| Formula | Space group | Method | Remark | Result | experimental value |
|---|---|---|---|---|---|
| rock salt scandium nitride | Fm-3m | the RPA on formation and cohesion (on PBEsol's orbitals) | - | RPA-calculated E_form -2.06 eV per atom; cohesive energy E_coh from ACFDT-RPA 6.28 eV per atom | formation enthalpy -284.5 kJ/mol, or -1.474 eV/atom (single crystal, 298 K), cohesive energy 6.7 eV per atom (rock-salt) |
| barium orthotitanate | C2/m | the RPA on formation and cohesion (on PBEsol's orbitals) | from hcp Ti | RPA-calculated E_form -3.20 eV per atom | Ba2TiO4 (P21/c): formation enthalpy -538 kcal/mol (298 K) |
| BaCuSb | P63/mmc | the RPA on formation and cohesion (on PBEsol's orbitals) | - | RPA-calculated E_form -0.84 eV per atom; cohesive energy E_coh from ACFDT-RPA 3.41 eV per atom | - |
| Pt2SnSi | P21/m | the RPA on formation and cohesion (on PBEsol's orbitals) | from white Sn | RPA-calculated E_form -0.59 eV per atom | - |
| Ru2TiSi | Fm-3m | the RPA on formation and cohesion (on PBEsol's orbitals) | from hcp Ti | RPA-calculated E_form -0.89 eV per atom | - |
| KClO4 | Pnma | the RPA on formation and cohesion (on PBEsol's orbitals) | - | RPA-calculated E_form -0.61 eV per atom; cohesive energy E_coh from ACFDT-RPA 2.53 eV per atom | formation enthalpy -433 kJ/mol (298 K) |
| 1T-tin disulfide | - | the RPA on formation and cohesion (on PBEsol's orbitals) | from white Sn | RPA-calculated E_form -0.52 eV per atom | formation enthalpy -153.6 kJ/mol (hexagonal, 298.15 K) |